DFT results

According to PET-OMat-S (machine-learned potential), orthorhombic Ni2GeSi (Pmc21) has a Hill shear modulus of 56.17 GPa and a Young's modulus E in the Hill approximation of 149.6 GPa.
According to rigid-ion Morse (force field), monoclinic SnSi3O8 (C2) has a Hill shear modulus of 21.66 GPa, a Young's modulus E in the Hill approximation of 37.68 GPa, an isotropic Poisson ratio (VRH) of -0.130, a longitudinal wave velocity of the polycrystalline aggregate of 3.539 km/s, a polycrystalline shear wave velocity of 2.643 km/s and a Θ_D (elastic) of 344.7 K.